Calculated properties

compound	case	theory	remark	isotropic ²⁷Al HFCC [MHz]	²⁷Al dipolar hyperfine coupling b (A_∥ = a_iso + 2b) [MHz]
theta-Al2O3	complex formed by gallium replacing aluminum and hafnium replacing aluminum, charge 0, spin 1/2, on the Al site with 4 O at a mean 1.77 Å and the Al site with 6 O at a mean 1.93 Å, about C1 symmetry, nucleus: Al with 6 O at 1.80 to 2.01 Å, 4.42 Å from the atom with the most spin	DD-PBE0 on HSE06 geometries	this charge is never the stable one; the isotropic part lacks core polarization	30.3	1.78